[r²SCAN + T-matrix and Boltzmann transport] diamond (carbon), B interstitial, +1 charge state, excluding phonon scattering by free carriers (remark: this method missed its lab check on dopants that give free carriers): critical defect density n_c for a 10% loss of lattice thermal conductivity (LTC) at 300 K = 1.3e+18 cm⁻³, critical defect density n_c for a 50% loss of lattice thermal conductivity (LTC) at 300 K = 1.8e+19 cm⁻³
[HSE06 (partly with r²SCAN force constants) + T-matrix and Boltzmann transport] GaN (gallium mononitride), Zr on the Ga site, q = +1, without phonon-carrier scattering, orientational average (remark: the same calculation in r2SCAN missed its lab check on dopants that give free carriers; the defect's scattering is probably a little low; from a small supercell, whose images affect the defect strongly): critical defect density n_c for a 10% loss of lattice thermal conductivity (LTC) at 300 K = 1.6e+19 cm⁻³, critical defect density n_c for a 50% loss of lattice thermal conductivity (LTC) at 300 K = 2.1e+20 cm⁻³
[PBEsol (partly with r²SCAN force constants) + T-matrix and Boltzmann transport] zinc-blende InP (F-43m), Si on P's site, charge -1, no free-carrier scattering (remark: the same calculation in r2SCAN missed its lab check on dopants that give free carriers; the defect's scattering is probably a little low; the change in the bonds probably reaches beyond the atoms calculated): critical defect density n_c for a 10% loss of lattice thermal conductivity (LTC) at 300 K = 2.8e+19 cm⁻³, critical defect density n_c for a 50% loss of lattice thermal conductivity (LTC) at 300 K = 4.9e+20 cm⁻³
[PBEsol (partly with r²SCAN force constants) + T-matrix and Boltzmann transport] 3C-SiC (F-43m), Ga on C's site, charge -1, no free-carrier scattering (remark: the same calculation in r2SCAN missed its lab check on dopants that give free carriers; the defect's scattering is probably a little low; may not be converged in the phonon mesh): critical defect density n_c for a 10% loss of lattice thermal conductivity (LTC) at 300 K = 1.8e+18 cm⁻³, critical defect density n_c for a 50% loss of lattice thermal conductivity (LTC) at 300 K = 4.7e+19 cm⁻³
[r²SCAN + T-matrix and Boltzmann transport] Si (elemental silicon), substitutional S dopant, q = +1, S = 1/2, no scattering by free electrons or holes (remark: this method missed its lab check on dopants that give free carriers; leaves out scattering by the defect's spin or reorientation): critical defect density n_c for a 10% loss of lattice thermal conductivity (LTC) at 300 K = 2.1e+18 cm⁻³, critical defect density n_c for a 50% loss of lattice thermal conductivity (LTC) at 300 K = 4.5e+19 cm⁻³
[HSE06 (partly with r²SCAN force constants) + T-matrix and Boltzmann transport] GaP (gallium monophosphide), F interstitial, -1 charge state, excluding phonon scattering by free carriers (remark: the same calculation in r2SCAN missed its lab check on dopants that give free carriers; the defect's scattering is probably a little low): critical defect density n_c for a 10% loss of lattice thermal conductivity (LTC) at 300 K = 3.1e+18 cm⁻³, critical defect density n_c for a 50% loss of lattice thermal conductivity (LTC) at 300 K = 6.7e+19 cm⁻³
[HSE06 (partly with r²SCAN force constants) + T-matrix and Boltzmann transport] sapphire (aluminum(III) oxide), Nb on the Al site, charge state -1, 3 unpaired electrons, free-carrier scattering neglected, directionally averaged (remark: the same calculation in r2SCAN missed its lab check on dopants that give free carriers; the defect's scattering is probably a little low; leaves out scattering by the defect's spin or reorientation): critical defect density n_c for a 10% loss of lattice thermal conductivity (LTC) at 300 K = 2.3e+19 cm⁻³, critical defect density n_c for a 50% loss of lattice thermal conductivity (LTC) at 300 K = 4e+20 cm⁻³
[r²SCAN + T-matrix and Boltzmann transport] AlN (aluminium nitride), Mg interstitial, q = +2, without phonon-carrier scattering, orientational average (remark: this method missed its lab check on dopants that give free carriers; the defect's scattering is probably a little low): critical defect density n_c for a 10% loss of lattice thermal conductivity (LTC) at 300 K = 7.7e+18 cm⁻³, critical defect density n_c for a 50% loss of lattice thermal conductivity (LTC) at 300 K = 1.2e+20 cm⁻³
[r²SCAN + T-matrix and Boltzmann transport] Ge (germanium), substitutional N dopant, -1 charge state, excluding phonon scattering by free carriers (remark: this method missed its lab check on dopants that give free carriers; sensitive to a small gap between the defect's levels): critical defect density n_c for a 10% loss of lattice thermal conductivity (LTC) at 300 K = 2.2e+19 cm⁻³, critical defect density n_c for a 50% loss of lattice thermal conductivity (LTC) at 300 K = 2.8e+20 cm⁻³
[r²SCAN + T-matrix and Boltzmann transport] zinc-blende aluminum monophosphide, Al vacancy, -3 charge state, excluding phonon scattering by free carriers (remark: this method missed its lab check on dopants that give free carriers; the defect's scattering is probably a little low; the change in the bonds probably reaches beyond the atoms calculated; a lower structure may have been missed; this charge state may not be the stable one): critical defect density n_c for a 10% loss of lattice thermal conductivity (LTC) at 300 K = 4.5e+18 cm⁻³, critical defect density n_c for a 50% loss of lattice thermal conductivity (LTC) at 300 K = 6.4e+19 cm⁻³
[PBEsol (partly with r²SCAN force constants) + T-matrix and Boltzmann transport] monoclinic hafnium(IV) oxide (P21/c), vanadium on the Hf site, q = +1, without phonon-carrier scattering, orientational average (remark: the same calculation in r2SCAN missed its lab check on dopants that give free carriers; the defect's scattering is probably a little low; the host's anharmonic force constants fit less well than usual): critical defect density n_c for a 10% loss of lattice thermal conductivity (LTC) at 300 K = 6.4e+19 cm⁻³, critical defect density n_c for a 50% loss of lattice thermal conductivity (LTC) at 300 K = 9.9e+20 cm⁻³
[HSE06 (partly with r²SCAN force constants) + T-matrix and Boltzmann transport] beta-trisilicon tetranitride, Zn interstitial, q = +2, without phonon-carrier scattering, orientational average (remark: the same calculation in r2SCAN missed its lab check on dopants that give free carriers; the defect's scattering is probably a little low; this method makes the pure crystal's conductivity far too high; a defect's relative effect may be much too large; rough, as an atom is too loosely held to be harmonic): critical defect density n_c for a 10% loss of lattice thermal conductivity (LTC) at 300 K = 1.1e+19 cm⁻³, critical defect density n_c for a 50% loss of lattice thermal conductivity (LTC) at 300 K = 2e+20 cm⁻³
[PBEsol (partly with r²SCAN force constants) + T-matrix and Boltzmann transport] GaSb (gallium(III) antimonide), Mg on the Ga site, -1 charge state, excluding phonon scattering by free carriers (remark: the same calculation in r2SCAN missed its lab check on dopants that give free carriers; the defect's scattering is probably a little low; the host's gap nearly or wholly closes in this functional): critical defect density n_c for a 10% loss of lattice thermal conductivity (LTC) at 300 K = 8.5e+18 cm⁻³, critical defect density n_c for a 50% loss of lattice thermal conductivity (LTC) at 300 K = 1.6e+20 cm⁻³
[PBEsol (partly with r²SCAN force constants) + T-matrix and Boltzmann transport] MgO (magnesium monoxide), As on the Mg site, +1 charge state, excluding phonon scattering by free carriers (remark: the same calculation in r2SCAN missed its lab check on dopants that give free carriers; the defect's scattering is probably a little low): critical defect density n_c for a 10% loss of lattice thermal conductivity (LTC) at 300 K = 3.6e+19 cm⁻³, critical defect density n_c for a 50% loss of lattice thermal conductivity (LTC) at 300 K = 5.5e+20 cm⁻³
[r²SCAN + T-matrix and Boltzmann transport] zinc-blende GeSi, Se on the Ge site, modeled as ordered, net defect charge +1 e, total spin 1/2, scattering by free carriers omitted (remark: this method missed its lab check on dopants that give free carriers; leaves out scattering by the defect's spin or reorientation; the real, disordered material conducts heat much less well): critical defect density n_c for a 10% loss of lattice thermal conductivity (LTC) at 300 K = 1.5e+18 cm⁻³, critical defect density n_c for a 50% loss of lattice thermal conductivity (LTC) at 300 K = 2.9e+19 cm⁻³
[PBEsol (partly with r²SCAN force constants) + T-matrix and Boltzmann transport] β-gallium sesquioxide (C2/m), Cu interstitial, q = +1, without phonon-carrier scattering, orientational average (remark: the same calculation in r2SCAN missed its lab check on dopants that give free carriers; the defect's scattering is probably a little low): critical defect density n_c for a 10% loss of lattice thermal conductivity (LTC) at 300 K = 5.1e+19 cm⁻³, critical defect density n_c for a 50% loss of lattice thermal conductivity (LTC) at 300 K = 8.8e+20 cm⁻³
[PBEsol (partly with r²SCAN force constants) + T-matrix and Boltzmann transport] cubic BAs (F-43m), Cr on B's site, charge +1, 2 unpaired electrons, no free-carrier scattering (remark: the same calculation in r2SCAN missed its lab check on dopants that give free carriers; leaves out scattering by the defect's spin or reorientation; from a small supercell, whose images affect the defect strongly): critical defect density n_c for a 10% loss of lattice thermal conductivity (LTC) at 300 K = 4.7e+17 cm⁻³, critical defect density n_c for a 50% loss of lattice thermal conductivity (LTC) at 300 K = 5.1e+18 cm⁻³
[PBEsol (partly with r²SCAN force constants) + T-matrix and Boltzmann transport] zinc-blende boron nitride, Cl on the N site, q = +1, S = 1/2, no scattering by free electrons or holes (remark: the same calculation in r2SCAN missed its lab check on dopants that give free carriers; the defect's scattering is probably a little low; leaves out scattering by the defect's spin or reorientation; rough, as a distortion around the defect is nearly unstable; rough, as it relaxed to another structure than r2SCAN's; that move may be an artifact of one k-point): critical defect density n_c for a 10% loss of lattice thermal conductivity (LTC) at 300 K = 3.3e+18 cm⁻³, critical defect density n_c for a 50% loss of lattice thermal conductivity (LTC) at 300 K = 5e+19 cm⁻³
[r²SCAN + T-matrix and Boltzmann transport] wurtzite InN (P63mc), Mg on In's site, charge -1, no free-carrier scattering, averaged over directions (remark: this method missed its lab check on dopants that give free carriers; the defect's scattering is probably a little low): critical defect density n_c for a 10% loss of lattice thermal conductivity (LTC) at 300 K = 7.9e+18 cm⁻³, critical defect density n_c for a 50% loss of lattice thermal conductivity (LTC) at 300 K = 1.5e+20 cm⁻³
[PBEsol (partly with r²SCAN force constants) + T-matrix and Boltzmann transport] InAs (indium monoarsenide), Li interstitial, +1 charge state, excluding phonon scattering by free carriers (remark: the same calculation in r2SCAN missed its lab check on dopants that give free carriers; the defect's scattering is probably a little low; the host's gap nearly or wholly closes in this functional): critical defect density n_c for a 10% loss of lattice thermal conductivity (LTC) at 300 K = 3.9e+19 cm⁻³, critical defect density n_c for a 50% loss of lattice thermal conductivity (LTC) at 300 K = 9.7e+20 cm⁻³
[PBEsol (partly with r²SCAN force constants) + T-matrix and Boltzmann transport] argutite (germanium(IV) oxide), C on the O site, neutral charge state, isotropic average (remark: the same calculation in r2SCAN missed its lab check; the change in the bonds probably reaches beyond the atoms calculated): critical defect density n_c for a 10% loss of lattice thermal conductivity (LTC) at 300 K = 6e+19 cm⁻³, critical defect density n_c for a 50% loss of lattice thermal conductivity (LTC) at 300 K = 9.3e+20 cm⁻³
[HSE06 (partly with r²SCAN force constants) + T-matrix and Boltzmann transport] rutile tin(IV) oxide, Fe on the Sn site, charge state +1, 3 unpaired electrons, free-carrier scattering neglected, directionally averaged (remark: the same calculation in r2SCAN missed its lab check on dopants that give free carriers; the defect's scattering is probably a little low; leaves out scattering by the defect's spin or reorientation; the change in the bonds probably reaches beyond the atoms calculated): critical defect density n_c for a 10% loss of lattice thermal conductivity (LTC) at 300 K = 4e+19 cm⁻³, critical defect density n_c for a 50% loss of lattice thermal conductivity (LTC) at 300 K = 6.3e+20 cm⁻³
[PBEsol (partly with r²SCAN force constants) + T-matrix and Boltzmann transport] ZnInGaO4 (R3m), Fe on In's site, ordered model, charge +2, 3 unpaired electrons, no free-carrier scattering, averaged over directions (remark: the same calculation in r2SCAN missed its lab check on dopants that give free carriers; the defect's scattering is probably a little low; leaves out scattering by the defect's spin or reorientation; the change in the bonds probably reaches beyond the atoms calculated; the real, disordered material conducts heat much less well): critical defect density n_c for a 10% loss of lattice thermal conductivity (LTC) at 300 K = 3.4e+19 cm⁻³, critical defect density n_c for a 50% loss of lattice thermal conductivity (LTC) at 300 K = 6.5e+20 cm⁻³